Calculated properties

Q: What does RPBE on r2SCAN geometries give for Os impurity in pentatitanium trisilicide (Ti5Si3) in P6_3/mcm, #193 (chemical-potential range limited by precipitation of the pure elements or by vacancies forming spontaneously, without other compounds as competing phases) (remark: the same calculation in r2SCAN missed its lab check)?
A: The equilibrium activation energy of diffusion by Ti vacancies, from its most stable site (Ti-rich) is 6.04 eV and the equilibrium activation energy of diffusion by Ti vacancies, from its most stable site (Si-rich) is 4.32 eV.

Task: estimate the r2SCAN result for Nb impurity in dititanium nitride (Ti2N) in P4_2/mnm, #136 (chemical-potential range limited by precipitation of the pure elements or by vacancies forming spontaneously, without other compounds as competing phases) (remark: this method missed its lab check).
Answer: equilibrium activation energy of diffusion by Ti vacancies, from its most stable site (Ti-rich) 6.56 eV and equilibrium activation energy of diffusion by Ti vacancies, from its most stable site (N-rich) 4.36 eV